MnFeSiO4 (space group Pnma), at 600 K by r2SCAN+U → a-axis phonon thermal conductivity κ_ph 1.4 W/(m K), lattice thermal conductivity κ_l in the b direction 2.7 W/(m K), lattice part of the thermal conductivity along c 2.6 W/(m K)
Ga4BiAs3 (space group #38), at 600 K by r2SCAN+rVV10 (remark: metallic, and in good metals electrons carry most of the heat; the lattice part leaves out scattering by electrons, so may be too high) → a-axis phonon thermal conductivity κ_ph 7.2 W/(m K), lattice thermal conductivity κ_l in the b direction 5.5 W/(m K), lattice part of the thermal conductivity along c 5.5 W/(m K)
CuGa3As2Se2 (space group #115), at 600 K by DFT (r2SCAN) → a-axis phonon thermal conductivity κ_ph 5.5 W/(m K), lattice thermal conductivity κ_l in the b direction 5.5 W/(m K), lattice part of the thermal conductivity along c 3.3 W/(m K)
Lu2O2(O2) (space group C2/m), at 600 K by DFT (r2SCAN) → a-axis phonon thermal conductivity κ_ph 9.9 W/(m K), lattice thermal conductivity κ_l in the b direction 9.6 W/(m K), lattice part of the thermal conductivity along c 8.1 W/(m K)
Bi3(TeO6)(BO3) (space group #173), at 300 K by DFT (r2SCAN) → phonon thermal conductivity (κ_ph) 2.2 W/(m K), phonon thermal conductivity of the isotopically pure crystal 2.2 W/(m K), lattice thermal conductivity at a grain size of 100 nm 1.6 W/(m K), phononic thermal diffusivity 0.98 mm²/s, isochoric heat capacity Cv 2.21 MJ/(m³ K), anharmonic phonon line width in % of frequency (heat-capacity-weighted average) 2.5
NiTa2Te2O10 (space group P-1), at 300 K by r2SCAN+U → a-axis phonon thermal conductivity κ_ph 4.5 W/(m K), lattice thermal conductivity κ_l in the b direction 4.2 W/(m K), lattice part of the thermal conductivity along c 5.0 W/(m K)
EuCuTeO6 (space group #163), at 600 K by DFT (r2SCAN) → a-axis phonon thermal conductivity κ_ph 4.9 W/(m K), lattice thermal conductivity κ_l in the b direction 4.9 W/(m K), lattice part of the thermal conductivity along c 4.0 W/(m K)
NbPd2 (space group #71), at 600 K by DFT (r2SCAN) (remark: metallic, and in good metals electrons carry most of the heat; by r2SCAN, their part is 59 W/(m K) at 300 K; the lattice part leaves out scattering by electrons, so may be too high) → a-axis phonon thermal conductivity κ_ph 6.9 W/(m K), lattice thermal conductivity κ_l in the b direction 5.9 W/(m K), lattice part of the thermal conductivity along c 4.7 W/(m K)
rock-salt sodium bromide (space group #225), at 300 K by r2SCAN+rVV10 → phonon thermal conductivity (κ_ph) 3.7 W/(m K), phonon thermal conductivity of the isotopically pure crystal 3.7 W/(m K), lattice thermal conductivity at a grain size of 100 nm 2.5 W/(m K), phononic thermal diffusivity 2.4 mm²/s, isochoric heat capacity Cv 1.57 MJ/(m³ K), anharmonic phonon line width in % of frequency (heat-capacity-weighted average) 4.7; vs experimental value: thermal conductivity = 2.5 W/(m K) (298 K)
Tb2TiO5 (space group Pnma), at 600 K by DFT (r2SCAN) → a-axis phonon thermal conductivity κ_ph 3.0 W/(m K), lattice thermal conductivity κ_l in the b direction 5.3 W/(m K), lattice part of the thermal conductivity along c 3.4 W/(m K)
calcium tellurite (space group #4), at 300 K by DFT (r2SCAN) → phonon thermal conductivity (κ_ph) 1.0 W/(m K), phonon thermal conductivity of the isotopically pure crystal 1.0 W/(m K), lattice thermal conductivity at a grain size of 100 nm 0.88 W/(m K), phononic thermal diffusivity 0.54 mm²/s, isochoric heat capacity Cv 1.92 MJ/(m³ K), anharmonic phonon line width in % of frequency (heat-capacity-weighted average) 6.3
scandium(III) selenide (space group #166), at 300 K by r2SCAN+rVV10 → a-axis phonon thermal conductivity κ_ph 7.4 W/(m K), lattice thermal conductivity κ_l in the b direction 7.4 W/(m K), lattice part of the thermal conductivity along c 1.4 W/(m K)
PdPtF6 (space group #148), at 300 K by DFT (r2SCAN) → phonon thermal conductivity (κ_ph) 9.2 W/(m K), phonon thermal conductivity of the isotopically pure crystal 9.2 W/(m K), lattice thermal conductivity at a grain size of 100 nm 6.5 W/(m K), phononic thermal diffusivity 3.5 mm²/s, isochoric heat capacity Cv 2.61 MJ/(m³ K), anharmonic phonon line width in % of frequency (heat-capacity-weighted average) 3.0
copper titanate (space group #2), at 300 K by DFT (r2SCAN) → phonon thermal conductivity (κ_ph) 9.2 W/(m K), phonon thermal conductivity of the isotopically pure crystal 9.2 W/(m K), lattice thermal conductivity at a grain size of 100 nm 5.7 W/(m K), phononic thermal diffusivity 3.1 mm²/s, isochoric heat capacity Cv 3.00 MJ/(m³ K), anharmonic phonon line width in % of frequency (heat-capacity-weighted average) 2.6
Sm2(CN2)3 (space group #12), at 300 K by DFT (r2SCAN) → a-axis phonon thermal conductivity κ_ph 5.7 W/(m K), lattice thermal conductivity κ_l in the b direction 6.9 W/(m K), lattice part of the thermal conductivity along c 11 W/(m K)
Sr3Ga2O6 (space group #139), at 300 K by DFT (r2SCAN) → a-axis phonon thermal conductivity κ_ph 6.2 W/(m K), lattice thermal conductivity κ_l in the b direction 6.2 W/(m K), lattice part of the thermal conductivity along c 4.5 W/(m K)